r2SCAN run on B2 Be1 O4 [P1̄, triclinic] finished: phononic thermal conductivity κph parallel to the crystallographic a axis at 300 K from the BTE at the r2SCAN level = 78.06 W/mK, component of the lattice thermal conductivity tensor along b at 300 K (DFT-r2SCAN, BTE) = 106.84 W/mK, phonon thermal conductivity along the c axis at 300 K from r2SCAN Boltzmann transport calculations = 63.07 W/mK, κ-weighted median phonon MFP (r2SCAN, BTE, 300 K) = 185.9 nm, direction-averaged phonon thermal conductivity of the isotopically pure crystal at 300 K from the Boltzmann transport equation with r2SCAN = 83.77 W/mK, fractional four-phonon contribution to the inverse lifetime of heat-carrying phonons at 300 K from Boltzmann transport theory at the r2SCAN level = 1.8 %
r2SCAN+rVV10 run on CuCdAlTe₃ (copper cadmium aluminum telluride) [Cm, monoclinic] finished: phononic thermal conductivity κph parallel to the crystallographic a axis at 300 K from the BTE at the r2SCAN level = 4.98 W/mK, component of the lattice thermal conductivity tensor along b at 300 K (DFT-r2SCAN, BTE) = 6.36 W/mK, phonon thermal conductivity along the c axis at 300 K from r2SCAN Boltzmann transport calculations = 5.21 W/mK, κ-weighted median phonon MFP (r2SCAN, BTE, 300 K) = 135.4 nm, direction-averaged phonon thermal conductivity of the isotopically pure crystal at 300 K from the Boltzmann transport equation with r2SCAN = 5.61 W/mK, fractional four-phonon contribution to the inverse lifetime of heat-carrying phonons at 300 K from Boltzmann transport theory at the r2SCAN level = 18.1 %
r2SCAN+rVV10 run on ordered Mg₀.₂Cd₀.₈Se [I4̄, tetragonal] finished: phononic thermal conductivity κph parallel to the crystallographic a axis at 300 K from the BTE at the r2SCAN level = 4.50 W/mK, component of the lattice thermal conductivity tensor along b at 300 K (DFT-r2SCAN, BTE) = 4.50 W/mK, phonon thermal conductivity along the c axis at 300 K from r2SCAN Boltzmann transport calculations = 3.78 W/mK, κ-weighted median phonon MFP (r2SCAN, BTE, 300 K) = 173.2 nm, direction-averaged phonon thermal conductivity of the isotopically pure crystal at 300 K from the Boltzmann transport equation with r2SCAN = 4.31 W/mK, fractional four-phonon contribution to the inverse lifetime of heat-carrying phonons at 300 K from Boltzmann transport theory at the r2SCAN level = 22.4 %
r2SCAN run on TcIrSi₃ (technetium iridium silicide) [P4̄c2, tetragonal] finished: phononic thermal conductivity κph parallel to the crystallographic a axis at 300 K from the BTE at the r2SCAN level = 4.99 W/mK, component of the lattice thermal conductivity tensor along b at 300 K (DFT-r2SCAN, BTE) = 4.99 W/mK, phonon thermal conductivity along the c axis at 300 K from r2SCAN Boltzmann transport calculations = 3.64 W/mK, κ-weighted median phonon MFP (r2SCAN, BTE, 300 K) = 62.0 nm, direction-averaged phonon thermal conductivity of the isotopically pure crystal at 300 K from the Boltzmann transport equation with r2SCAN = 4.56 W/mK, fractional four-phonon contribution to the inverse lifetime of heat-carrying phonons at 300 K from Boltzmann transport theory at the r2SCAN level = 5.0 %
r2SCAN run on ZnWN₂ (zinc tungsten nitride) [P6₃/mmc, hexagonal] finished: phononic thermal conductivity κph parallel to the crystallographic a axis at 300 K from the BTE at the r2SCAN level = 22.28 W/mK, component of the lattice thermal conductivity tensor along b at 300 K (DFT-r2SCAN, BTE) = 22.28 W/mK, phonon thermal conductivity along the c axis at 300 K from r2SCAN Boltzmann transport calculations = 6.91 W/mK, κ-weighted median phonon MFP (r2SCAN, BTE, 300 K) = 20.3 nm, direction-averaged phonon thermal conductivity of the isotopically pure crystal at 300 K from the Boltzmann transport equation with r2SCAN = 18.24 W/mK, fractional four-phonon contribution to the inverse lifetime of heat-carrying phonons at 300 K from Boltzmann transport theory at the r2SCAN level = 20.3 %
r2SCAN+rVV10 run on Rb₂CuPd₂S₄ (rubidium copper palladium sulfide) [Fmmm, orthorhombic] (remark: without scattering by spins) finished: phononic thermal conductivity κph parallel to the crystallographic a axis at 300 K from the BTE at the r2SCAN level = 2.12 W/mK, component of the lattice thermal conductivity tensor along b at 300 K (DFT-r2SCAN, BTE) = 1.32 W/mK, phonon thermal conductivity along the c axis at 300 K from r2SCAN Boltzmann transport calculations = 0.49 W/mK, direction-averaged phonon thermal conductivity of the isotopically pure crystal at 300 K from the Boltzmann transport equation with r2SCAN = 1.33 W/mK, phonon thermal conductivity κph in the direction where it is highest, from the Boltzmann equation with r2SCAN at 300 K = 2.12 W/mK
r2SCAN+rVV10 run on Mo3 S8 Te6 W4 [R3, rhombohedral] finished: phononic thermal conductivity κph parallel to the crystallographic a axis at 300 K from the BTE at the r2SCAN level = 23.57 W/mK, component of the lattice thermal conductivity tensor along b at 300 K (DFT-r2SCAN, BTE) = 23.57 W/mK, phonon thermal conductivity along the c axis at 300 K from r2SCAN Boltzmann transport calculations = 2.36 W/mK, κ-weighted median phonon MFP (r2SCAN, BTE, 300 K) = 186.5 nm, direction-averaged phonon thermal conductivity of the isotopically pure crystal at 300 K from the Boltzmann transport equation with r2SCAN = 16.95 W/mK, fractional four-phonon contribution to the inverse lifetime of heat-carrying phonons at 300 K from Boltzmann transport theory at the r2SCAN level = 1.7 %
r2SCAN run on Ba₂MgO₃ (barium magnesium oxide) [C2/c, monoclinic] finished: phononic thermal conductivity κph parallel to the crystallographic a axis at 300 K from the BTE at the r2SCAN level = 2.20 W/mK, component of the lattice thermal conductivity tensor along b at 300 K (DFT-r2SCAN, BTE) = 1.79 W/mK, phonon thermal conductivity along the c axis at 300 K from r2SCAN Boltzmann transport calculations = 2.18 W/mK, κ-weighted median phonon MFP (r2SCAN, BTE, 300 K) = 27.0 nm, direction-averaged phonon thermal conductivity of the isotopically pure crystal at 300 K from the Boltzmann transport equation with r2SCAN = 2.06 W/mK, fractional four-phonon contribution to the inverse lifetime of heat-carrying phonons at 300 K from Boltzmann transport theory at the r2SCAN level = 9.6 %
r2SCAN run on B1 Ir1 O3 [P6₃22, hexagonal] finished: phononic thermal conductivity κph parallel to the crystallographic a axis at 300 K from the BTE at the r2SCAN level = 47.88 W/mK, component of the lattice thermal conductivity tensor along b at 300 K (DFT-r2SCAN, BTE) = 47.88 W/mK, phonon thermal conductivity along the c axis at 300 K from r2SCAN Boltzmann transport calculations = 54.39 W/mK, κ-weighted median phonon MFP (r2SCAN, BTE, 300 K) = 179.9 nm, direction-averaged phonon thermal conductivity of the isotopically pure crystal at 300 K from the Boltzmann transport equation with r2SCAN = 50.60 W/mK, fractional four-phonon contribution to the inverse lifetime of heat-carrying phonons at 300 K from Boltzmann transport theory at the r2SCAN level = 1.9 %
r2SCAN run on AgScV₂Te₄ (silver scandium vanadium telluride) [R3m, rhombohedral] (remark: without scattering by spins) finished: phononic thermal conductivity κph parallel to the crystallographic a axis at 300 K from the BTE at the r2SCAN level = 1.22 W/mK, component of the lattice thermal conductivity tensor along b at 300 K (DFT-r2SCAN, BTE) = 1.22 W/mK, phonon thermal conductivity along the c axis at 300 K from r2SCAN Boltzmann transport calculations = 0.69 W/mK, direction-averaged phonon thermal conductivity of the isotopically pure crystal at 300 K from the Boltzmann transport equation with r2SCAN = 1.05 W/mK, phonon thermal conductivity κph in the direction where it is highest, from the Boltzmann equation with r2SCAN at 300 K = 1.22 W/mK
r2SCAN run on ordered Hg₀.₂₅Zn₀.₇₅O [Pmn2₁, orthorhombic] finished: phononic thermal conductivity κph parallel to the crystallographic a axis at 300 K from the BTE at the r2SCAN level = 4.65 W/mK, component of the lattice thermal conductivity tensor along b at 300 K (DFT-r2SCAN, BTE) = 3.48 W/mK, phonon thermal conductivity along the c axis at 300 K from r2SCAN Boltzmann transport calculations = 5.41 W/mK, κ-weighted median phonon MFP (r2SCAN, BTE, 300 K) = 13.1 nm, direction-averaged phonon thermal conductivity of the isotopically pure crystal at 300 K from the Boltzmann transport equation with r2SCAN = 4.64 W/mK, fractional four-phonon contribution to the inverse lifetime of heat-carrying phonons at 300 K from Boltzmann transport theory at the r2SCAN level = 20.0 %
r2SCAN run on Fe7Ga5Al19 [R-3] finished: phononic thermal conductivity κph parallel to the crystallographic a axis at 300 K from the BTE at the r2SCAN level = 1.08 W/mK, component of the lattice thermal conductivity tensor along b at 300 K (DFT-r2SCAN, BTE) = 1.08 W/mK, phonon thermal conductivity along the c axis at 300 K from r2SCAN Boltzmann transport calculations = 1.05 W/mK, κ-weighted median phonon MFP (r2SCAN, BTE, 300 K) = 1.0 nm, direction-averaged phonon thermal conductivity of the isotopically pure crystal at 300 K from the Boltzmann transport equation with r2SCAN = 1.07 W/mK, fractional four-phonon contribution to the inverse lifetime of heat-carrying phonons at 300 K from Boltzmann transport theory at the r2SCAN level = 17.3 %
r2SCAN+rVV10 run on Al1 As4 Ga1 Hg1 Si1 [Pc, monoclinic] finished: phononic thermal conductivity κph parallel to the crystallographic a axis at 300 K from the BTE at the r2SCAN level = 6.39 W/mK, component of the lattice thermal conductivity tensor along b at 300 K (DFT-r2SCAN, BTE) = 5.07 W/mK, phonon thermal conductivity along the c axis at 300 K from r2SCAN Boltzmann transport calculations = 4.58 W/mK, κ-weighted median phonon MFP (r2SCAN, BTE, 300 K) = 332.2 nm, direction-averaged phonon thermal conductivity of the isotopically pure crystal at 300 K from the Boltzmann transport equation with r2SCAN = 5.38 W/mK, fractional four-phonon contribution to the inverse lifetime of heat-carrying phonons at 300 K from Boltzmann transport theory at the r2SCAN level = 16.5 %
r2SCAN run on Cs₂PbGe (cesium lead germanide) [I4₁/a, tetragonal] finished: phononic thermal conductivity κph parallel to the crystallographic a axis at 300 K from the BTE at the r2SCAN level = 0.21 W/mK, component of the lattice thermal conductivity tensor along b at 300 K (DFT-r2SCAN, BTE) = 0.21 W/mK, phonon thermal conductivity along the c axis at 300 K from r2SCAN Boltzmann transport calculations = 0.19 W/mK, κ-weighted median phonon MFP (r2SCAN, BTE, 300 K) = 14.9 nm, direction-averaged phonon thermal conductivity of the isotopically pure crystal at 300 K from the Boltzmann transport equation with r2SCAN = 0.20 W/mK, fractional four-phonon contribution to the inverse lifetime of heat-carrying phonons at 300 K from Boltzmann transport theory at the r2SCAN level = 9.0 %
r2SCAN run on HfNiSi (hafnium nickel silicide) [Pnma, orthorhombic] (remark: without scattering by electrons; metallic, and in good metals electrons carry most of the heat; the lattice part leaves out scattering by electrons, so may be too high) finished: phononic thermal conductivity κph parallel to the crystallographic a axis at 300 K from the BTE at the r2SCAN level = 18.01 W/mK, component of the lattice thermal conductivity tensor along b at 300 K (DFT-r2SCAN, BTE) = 16.69 W/mK, phonon thermal conductivity along the c axis at 300 K from r2SCAN Boltzmann transport calculations = 13.21 W/mK, direction-averaged phonon thermal conductivity of the isotopically pure crystal at 300 K from the Boltzmann transport equation with r2SCAN = 16.62 W/mK, phonon thermal conductivity κph in the direction where it is highest, from the Boltzmann equation with r2SCAN at 300 K = 18.01 W/mK
r2SCAN+rVV10 run on InGa₂N₃ (indium gallium nitride) [Cmc2₁, orthorhombic] finished: phononic thermal conductivity κph parallel to the crystallographic a axis at 300 K from the BTE at the r2SCAN level = 64.16 W/mK, component of the lattice thermal conductivity tensor along b at 300 K (DFT-r2SCAN, BTE) = 68.65 W/mK, phonon thermal conductivity along the c axis at 300 K from r2SCAN Boltzmann transport calculations = 70.80 W/mK, κ-weighted median phonon MFP (r2SCAN, BTE, 300 K) = 419.5 nm, direction-averaged phonon thermal conductivity of the isotopically pure crystal at 300 K from the Boltzmann transport equation with r2SCAN = 71.85 W/mK, fractional four-phonon contribution to the inverse lifetime of heat-carrying phonons at 300 K from Boltzmann transport theory at the r2SCAN level = 3.5 %
r2SCAN run on Ba₂Zr₇O₁₆ (barium zirconium oxide) [R3̄, rhombohedral] finished: phononic thermal conductivity κph parallel to the crystallographic a axis at 300 K from the BTE at the r2SCAN level = 4.46 W/mK, component of the lattice thermal conductivity tensor along b at 300 K (DFT-r2SCAN, BTE) = 4.46 W/mK, phonon thermal conductivity along the c axis at 300 K from r2SCAN Boltzmann transport calculations = 5.93 W/mK, κ-weighted median phonon MFP (r2SCAN, BTE, 300 K) = 35.8 nm, direction-averaged phonon thermal conductivity of the isotopically pure crystal at 300 K from the Boltzmann transport equation with r2SCAN = 4.97 W/mK, fractional four-phonon contribution to the inverse lifetime of heat-carrying phonons at 300 K from Boltzmann transport theory at the r2SCAN level = 4.0 %
r2SCAN+rVV10 run on CsAgIn₂Te₄ (cesium silver indium telluride) [P3₁21, trigonal] finished: phononic thermal conductivity κph parallel to the crystallographic a axis at 300 K from the BTE at the r2SCAN level = 0.63 W/mK, component of the lattice thermal conductivity tensor along b at 300 K (DFT-r2SCAN, BTE) = 0.63 W/mK, phonon thermal conductivity along the c axis at 300 K from r2SCAN Boltzmann transport calculations = 0.57 W/mK, κ-weighted median phonon MFP (r2SCAN, BTE, 300 K) = 37.0 nm, direction-averaged phonon thermal conductivity of the isotopically pure crystal at 300 K from the Boltzmann transport equation with r2SCAN = 0.61 W/mK, fractional four-phonon contribution to the inverse lifetime of heat-carrying phonons at 300 K from Boltzmann transport theory at the r2SCAN level = 9.9 %
r2SCAN+rVV10 run on Al₂BiAs (aluminum bismuth arsenide) [I4̄2d, tetragonal] finished: phononic thermal conductivity κph parallel to the crystallographic a axis at 300 K from the BTE at the r2SCAN level = 20.30 W/mK, component of the lattice thermal conductivity tensor along b at 300 K (DFT-r2SCAN, BTE) = 20.30 W/mK, phonon thermal conductivity along the c axis at 300 K from r2SCAN Boltzmann transport calculations = 17.16 W/mK, κ-weighted median phonon MFP (r2SCAN, BTE, 300 K) = 356.3 nm, direction-averaged phonon thermal conductivity of the isotopically pure crystal at 300 K from the Boltzmann transport equation with r2SCAN = 19.25 W/mK, fractional four-phonon contribution to the inverse lifetime of heat-carrying phonons at 300 K from Boltzmann transport theory at the r2SCAN level = 10.7 %
r2SCAN run on LaAgO₂ (lanthanum silver oxide) [R3̄m, rhombohedral] finished: phononic thermal conductivity κph parallel to the crystallographic a axis at 300 K from the BTE at the r2SCAN level = 7.79 W/mK, component of the lattice thermal conductivity tensor along b at 300 K (DFT-r2SCAN, BTE) = 7.79 W/mK, phonon thermal conductivity along the c axis at 300 K from r2SCAN Boltzmann transport calculations = 9.34 W/mK, κ-weighted median phonon MFP (r2SCAN, BTE, 300 K) = 39.4 nm, direction-averaged phonon thermal conductivity of the isotopically pure crystal at 300 K from the Boltzmann transport equation with r2SCAN = 8.34 W/mK, fractional four-phonon contribution to the inverse lifetime of heat-carrying phonons at 300 K from Boltzmann transport theory at the r2SCAN level = 13.9 %
r2SCAN run on SrNb₂O₄ (strontium niobium oxide) [Pbcm, orthorhombic] finished: phononic thermal conductivity κph parallel to the crystallographic a axis at 300 K from the BTE at the r2SCAN level = 28.88 W/mK, component of the lattice thermal conductivity tensor along b at 300 K (DFT-r2SCAN, BTE) = 8.73 W/mK, phonon thermal conductivity along the c axis at 300 K from r2SCAN Boltzmann transport calculations = 25.36 W/mK, κ-weighted median phonon MFP (r2SCAN, BTE, 300 K) = 34.7 nm, direction-averaged phonon thermal conductivity of the isotopically pure crystal at 300 K from the Boltzmann transport equation with r2SCAN = 21.36 W/mK, fractional four-phonon contribution to the inverse lifetime of heat-carrying phonons at 300 K from Boltzmann transport theory at the r2SCAN level = 2.8 %
r2SCAN run on MgPtF₆ (magnesium platinum fluoride) [R3̄, rhombohedral] finished: phononic thermal conductivity κph parallel to the crystallographic a axis at 300 K from the BTE at the r2SCAN level = 9.12 W/mK, component of the lattice thermal conductivity tensor along b at 300 K (DFT-r2SCAN, BTE) = 9.12 W/mK, phonon thermal conductivity along the c axis at 300 K from r2SCAN Boltzmann transport calculations = 12.67 W/mK, κ-weighted median phonon MFP (r2SCAN, BTE, 300 K) = 35.9 nm, direction-averaged phonon thermal conductivity of the isotopically pure crystal at 300 K from the Boltzmann transport equation with r2SCAN = 10.33 W/mK, fractional four-phonon contribution to the inverse lifetime of heat-carrying phonons at 300 K from Boltzmann transport theory at the r2SCAN level = 8.3 %
r2SCAN run on M'-type YTaO₄ finished: phononic thermal conductivity κph parallel to the crystallographic a axis at 300 K from the BTE at the r2SCAN level = 7.15 W/mK, component of the lattice thermal conductivity tensor along b at 300 K (DFT-r2SCAN, BTE) = 4.73 W/mK, phonon thermal conductivity along the c axis at 300 K from r2SCAN Boltzmann transport calculations = 7.65 W/mK, κ-weighted median phonon MFP (r2SCAN, BTE, 300 K) = 22.6 nm, direction-averaged phonon thermal conductivity of the isotopically pure crystal at 300 K from the Boltzmann transport equation with r2SCAN = 6.54 W/mK, fractional four-phonon contribution to the inverse lifetime of heat-carrying phonons at 300 K from Boltzmann transport theory at the r2SCAN level = 4.2 %
r2SCAN run on AgCu2Sc3Se6 [C2/m] finished: phononic thermal conductivity κph parallel to the crystallographic a axis at 300 K from the BTE at the r2SCAN level = 0.98 W/mK, component of the lattice thermal conductivity tensor along b at 300 K (DFT-r2SCAN, BTE) = 1.08 W/mK, phonon thermal conductivity along the c axis at 300 K from r2SCAN Boltzmann transport calculations = 0.72 W/mK, κ-weighted median phonon MFP (r2SCAN, BTE, 300 K) = 6.1 nm, direction-averaged phonon thermal conductivity of the isotopically pure crystal at 300 K from the Boltzmann transport equation with r2SCAN = 0.93 W/mK, fractional four-phonon contribution to the inverse lifetime of heat-carrying phonons at 300 K from Boltzmann transport theory at the r2SCAN level = 19.0 %
r2SCAN run on Ca6ZrO8 [Fm-3m] finished: phononic thermal conductivity κph parallel to the crystallographic a axis at 300 K from the BTE at the r2SCAN level = 7.47 W/mK, component of the lattice thermal conductivity tensor along b at 300 K (DFT-r2SCAN, BTE) = 7.47 W/mK, phonon thermal conductivity along the c axis at 300 K from r2SCAN Boltzmann transport calculations = 7.47 W/mK, κ-weighted median phonon MFP (r2SCAN, BTE, 300 K) = 62.6 nm, direction-averaged phonon thermal conductivity of the isotopically pure crystal at 300 K from the Boltzmann transport equation with r2SCAN = 7.55 W/mK, fractional four-phonon contribution to the inverse lifetime of heat-carrying phonons at 300 K from Boltzmann transport theory at the r2SCAN level = 4.5 %
r2SCAN+rVV10 run on As4 Cd1 Ga2 Ge1 [P222₁, orthorhombic] finished: phononic thermal conductivity κph parallel to the crystallographic a axis at 300 K from the BTE at the r2SCAN level = 8.89 W/mK, component of the lattice thermal conductivity tensor along b at 300 K (DFT-r2SCAN, BTE) = 8.50 W/mK, phonon thermal conductivity along the c axis at 300 K from r2SCAN Boltzmann transport calculations = 10.01 W/mK, κ-weighted median phonon MFP (r2SCAN, BTE, 300 K) = 135.6 nm, direction-averaged phonon thermal conductivity of the isotopically pure crystal at 300 K from the Boltzmann transport equation with r2SCAN = 9.27 W/mK, fractional four-phonon contribution to the inverse lifetime of heat-carrying phonons at 300 K from Boltzmann transport theory at the r2SCAN level = 12.9 %
r2SCAN+rVV10 run on Bi₂In₄S₉ (bismuth indium sulfide) [P2₁/m, monoclinic] finished: phononic thermal conductivity κph parallel to the crystallographic a axis at 300 K from the BTE at the r2SCAN level = 0.52 W/mK, component of the lattice thermal conductivity tensor along b at 300 K (DFT-r2SCAN, BTE) = 1.46 W/mK, phonon thermal conductivity along the c axis at 300 K from r2SCAN Boltzmann transport calculations = 0.53 W/mK, κ-weighted median phonon MFP (r2SCAN, BTE, 300 K) = 5.7 nm, direction-averaged phonon thermal conductivity of the isotopically pure crystal at 300 K from the Boltzmann transport equation with r2SCAN = 0.84 W/mK, fractional four-phonon contribution to the inverse lifetime of heat-carrying phonons at 300 K from Boltzmann transport theory at the r2SCAN level = 15.0 %
r2SCAN run on Cu₄CdZnO₈ (copper cadmium zinc oxide) [I4̄m2, tetragonal] finished: phononic thermal conductivity κph parallel to the crystallographic a axis at 300 K from the BTE at the r2SCAN level = 17.95 W/mK, component of the lattice thermal conductivity tensor along b at 300 K (DFT-r2SCAN, BTE) = 17.95 W/mK, phonon thermal conductivity along the c axis at 300 K from r2SCAN Boltzmann transport calculations = 1.11 W/mK, κ-weighted median phonon MFP (r2SCAN, BTE, 300 K) = 25.0 nm, direction-averaged phonon thermal conductivity of the isotopically pure crystal at 300 K from the Boltzmann transport equation with r2SCAN = 12.64 W/mK, fractional four-phonon contribution to the inverse lifetime of heat-carrying phonons at 300 K from Boltzmann transport theory at the r2SCAN level = 7.8 %
r2SCAN+rVV10 run on K₃AgAl₄O₈ (potassium silver aluminum oxide) [P2₁, monoclinic] finished: phononic thermal conductivity κph parallel to the crystallographic a axis at 300 K from the BTE at the r2SCAN level = 1.37 W/mK, component of the lattice thermal conductivity tensor along b at 300 K (DFT-r2SCAN, BTE) = 1.52 W/mK, phonon thermal conductivity along the c axis at 300 K from r2SCAN Boltzmann transport calculations = 1.38 W/mK, κ-weighted median phonon MFP (r2SCAN, BTE, 300 K) = 1.0 nm, direction-averaged phonon thermal conductivity of the isotopically pure crystal at 300 K from the Boltzmann transport equation with r2SCAN = 1.42 W/mK, fractional four-phonon contribution to the inverse lifetime of heat-carrying phonons at 300 K from Boltzmann transport theory at the r2SCAN level = 18.4 %
r2SCAN run on Be1 Ga2 Ge1 N4 [Pmn2₁, orthorhombic] finished: phononic thermal conductivity κph parallel to the crystallographic a axis at 300 K from the BTE at the r2SCAN level = 62.58 W/mK, component of the lattice thermal conductivity tensor along b at 300 K (DFT-r2SCAN, BTE) = 67.53 W/mK, phonon thermal conductivity along the c axis at 300 K from r2SCAN Boltzmann transport calculations = 67.48 W/mK, κ-weighted median phonon MFP (r2SCAN, BTE, 300 K) = 252.8 nm, direction-averaged phonon thermal conductivity of the isotopically pure crystal at 300 K from the Boltzmann transport equation with r2SCAN = 74.18 W/mK, fractional four-phonon contribution to the inverse lifetime of heat-carrying phonons at 300 K from Boltzmann transport theory at the r2SCAN level = 2.0 %
r2SCAN+rVV10 run on As2 Bi2 Cs5 In2 Rb1 [Cm, monoclinic] finished: phononic thermal conductivity κph parallel to the crystallographic a axis at 300 K from the BTE at the r2SCAN level = 0.20 W/mK, component of the lattice thermal conductivity tensor along b at 300 K (DFT-r2SCAN, BTE) = 0.40 W/mK, phonon thermal conductivity along the c axis at 300 K from r2SCAN Boltzmann transport calculations = 0.25 W/mK, κ-weighted median phonon MFP (r2SCAN, BTE, 300 K) = 7.8 nm, direction-averaged phonon thermal conductivity of the isotopically pure crystal at 300 K from the Boltzmann transport equation with r2SCAN = 0.28 W/mK, fractional four-phonon contribution to the inverse lifetime of heat-carrying phonons at 300 K from Boltzmann transport theory at the r2SCAN level = 21.7 %
r2SCAN run on ordered Mg₀.₂Zn₀.₈O [P3m1, trigonal] finished: phononic thermal conductivity κph parallel to the crystallographic a axis at 300 K from the BTE at the r2SCAN level = 35.78 W/mK, component of the lattice thermal conductivity tensor along b at 300 K (DFT-r2SCAN, BTE) = 35.78 W/mK, phonon thermal conductivity along the c axis at 300 K from r2SCAN Boltzmann transport calculations = 19.00 W/mK, κ-weighted median phonon MFP (r2SCAN, BTE, 300 K) = 76.7 nm, direction-averaged phonon thermal conductivity of the isotopically pure crystal at 300 K from the Boltzmann transport equation with r2SCAN = 33.07 W/mK, fractional four-phonon contribution to the inverse lifetime of heat-carrying phonons at 300 K from Boltzmann transport theory at the r2SCAN level = 9.1 %